DFT results

At the r2SCAN+D4 level, a Cl_O center in kusachiite (Bi2CuO4) (on 1 of 16 sublattice sites) (remark: not the ground state; doubtful: it includes the strain energy of another functional's geometry) shows a substitution energy E_sub of 1.90 eV.
At the PET-OMat-S (machine-learned potential) level, As substituting for Se (site 1 of 3) in Mg2Cd3Se5 (I-4m2) (1 in 25) shows a substitution energy E_sub of 1.62 eV.
At the r2SCAN level, a Nb_Ti center in δ′-Ti2N (with 2.78% niobium) shows a N(E) within ~0.4 eV of EF of 0.461 states/eV per atom.
According to PBEsol, a neutral V_Rh center in cubic Laves phase YbRh2 (simulation box of 24 atoms) has a DOS spin polarization near EF of -23.55 % and a maximum site-projected spin moment of 0.240 μB.
According to DD-r2SCANH, an O_F center in trigonal RbAgPtF6 (rubidium silver platinum fluoride) (P312) (with 16.7% oxygen) has a calculated energy gap between occupied and unoccupied states of 5.578 eV, a total spin moment ms of the cell of 1 μB and a maximum site-projected spin moment of 0.613 μB.
According to r2SCAN, a neutral V_Y center in tetragonal Y-Fe-Ga compound Y3Fe4Ga4 (I-42m) (33-atom supercell, elemental reference states) (remark: doubtful: the cells may differ in a second way, such as a distortion that only some of them made, so their differences needn't come from the stated change) has an E_f of 2.06 eV.
According to revM06, orthorhombic ZrI2Cl (Amm2) has a calculated energy gap between occupied and unoccupied states of 2.632 eV.
According to HISS+SOC, a (010)-oriented surface of monoclinic W-Ga-Al compound W2Ga2Al7 (C2/m) (t_film = 8.1 Å) (remark: doubtful: it includes the strain energy of another functional's geometry) has a surface energy γ of 1.48 J m⁻².
According to HSE06, a neutral Vac_W center in tetragonal V-W compound V3W (P4/mmm) (tungsten-rich, 32 atoms/cell) (remark: doubtful: it includes the strain energy of another functional's geometry) has an E_f of 3.40 eV.
At the r2SCAN level, a Br_C center in rock-salt ZrC (Fm-3m) (on 1 of 16 sublattice sites) shows a substitution energy E_sub of 1.70 eV.
At the TASK level, monoclinic ZrSe2Cl2 (C2/m) (remark: doubtful) shows a hole effective mass (harmonic mean over directions) of 1.626 m₀.
According to r2SCAN, Cu4As (I4/m) has a N(E) within ~0.2 eV of EF of 0.286 states/eV per atom.
At the PBEsol+D3 level, a neutral V_Ga center in rhombohedral perovskite LaGaO3 (30-atom supercell, elemental reference states) (remark: doubtful: it includes the strain energy of another functional's geometry) shows an E_f of 9.10 eV.
According to PBEsol, a Nb_Hf center in orthorhombic HfNiP (hafnium nickel phosphide) (Pnma) (on 1 of 8 sublattice sites) has a substitution energy E_sub of 0.61 eV.
According to r2SCAN+rVV10, tetragonal CuZn2AlS4 (copper zinc aluminum sulfide) (I-42m) has a calculated largest eigenvalue gap in the neighborhood of the Fermi level of 2.222 eV and a calculated energy gap between occupied and unoccupied states of 2.222 eV.
At the PET-OMat-S (machine-learned potential) level, a (100)-oriented surface of tetragonal Ce-Pd-Al compound CePdAl3 (I4mm) (t_film = 8.5 Å) shows a surface energy γ of 1.21 J m⁻².
At the HSE06 level, a sheet of Mn2CoO6 shows a calculated largest eigenvalue gap in the neighborhood of the Fermi level of 2.884 eV, a calculated energy gap between occupied and unoccupied states of 2.884 eV and a maximum site-projected spin moment of 2.793 μB.
At the HSE06 level, tetragonal Ti5In2Sb (titanium indium antimonide) (I4/mmm) shows a N(E) within ~0.4 eV of EF of 0.572 states/eV per atom.
At the HISS level, an I_S center (4-fold site) in orthorhombic BaCo2S3 (barium cobalt sulfide) (Cmcm) (on 1 of 12 sublattice sites) (remark: doubtful: the cells may be in different spin or electronic states, so their differences needn't come from the stated change) shows a total spin moment ms of the cell of 17 μB and a maximum site-projected spin moment of 2.445 μB.
According to SevenNet-0 (machine-learned potential), monoclinic RhPt2Ge4 (rhodium platinum germanide) (C2/m) has a lowest optical-branch frequency at the BZ center (negative for an imaginary mode) of 55.44 cm⁻¹.
At the MACE-MPA-0 (machine-learned potential) level, a neutral H_i center in monoclinic Ba-Mg-In compound BaMg4In8 (C2/m) (26-atom supercell, elemental reference states) shows an E_f of 0.06 eV.
According to PBEsol, orthorhombic Pt-Al compound Pt5Al (Cmmm) (remark: without LO-TO splitting) has a maximum zone-center phonon frequency (no LO-TO splitting) of 253 cm⁻¹.
At the r2SCAN level, La8Rh3Co (R-3m) shows a N(E) within ~0.4 eV of EF of 0.936 states/eV per atom.
At the SCAN+rVV10 level, an atomically thin sheet of hexagonal VSe2 (vanadium selenide) (P-6m2) (thickness of 2 layers) shows a maximum site-projected spin moment of 1.137 μB.